DFT results

Compound & Case & Method & Remark & ΔE_uptake of the ligand [eV] \\
\hline
β-ZrF4 (-111) surface & reaction Zr(OCH3)* + F* + CH3OH(g) → Zr(OCH3)2* + HF(g) at a top Zr atom (originally bonded to 6 F), 1.80 nm² cell & HSE06-D3(BJ)//r2SCAN+rVV10 & not checked against measurements & 0.30 \\
YF3(010) surface & reaction Y(NMe2)* + F* + Ga(NMe2)3(g) → Y(NMe2)2* + GaF(NMe2)2(g) at a top Y atom (originally bonded to 8 F), 1.66 nm² cell & RPBE//r2SCAN+rVV10 & not checked against measurements; a state may be metastable & 1.35 \\
SnF4(001) surface & reaction Sn* + TMEDA(g) → Sn(TMEDA)* (TMEDA = tetramethylethylenediamine) at a top Sn atom (originally bonded to 6 F), 1.65 nm² cell & r2SCAN+rVV10 & not checked against measurements & -2.01 \\
α-AlF3(01-12) with an added AlF3 monomer & reaction Al(CO)* + CO(g) → Al(CO)2* at the added Al atom (originally bonded to 5 F), 1.92 nm² cell & RPBE//r2SCAN+rVV10 & not checked against measurements; a state may be metastable & 0.49 \\
chlorinated monoclinic HfO2(-111) surface at a Cl coverage of 9.2 nm⁻² & reaction HfI* + Cl* + HI(g) → HfI2* + HCl(g) at a top Hf atom (originally bonded to 4 O and 3 Cl), 1.31 nm² cell & HSE06-D3(BJ)//r2SCAN+rVV10 & not checked against measurements; includes the strain of a crowded layer; may include a rearrangement of the surface & 0.04 \\
adsorbate-free α-Al2O3(0001) & reaction Al(HCOO)* + HCOOH(g) → Al(HCOO)2* + H* (on O) at a top Al atom (originally bonded to 3 O), 1.37 nm² cell & rev-vdW-DF2//r2SCAN+rVV10 & not checked against measurements & -3.23 \\
5-coordinated surface site of GaF3 (01-12) & reaction Ga(CH3)* + F* + CH4(g) → Ga(CH3)2* + HF(g) at a top Ga atom (originally bonded to 5 F), 2.01 nm² cell & ωB97M-V//r2SCAN+rVV10 & not checked against measurements; a state may be metastable & 1.89 \\
clean (111) surface of bixbyite In2O3 & reaction In* + Htfac(g) → In(tfac)* + H* (on O) (tfac = trifluoroacetylacetonate) at a top In atom (originally bonded to 5 O), 1.78 nm² cell & HSE06-D3(BJ)//r2SCAN+rVV10 & not checked against measurements; a state may be metastable & -2.04 \\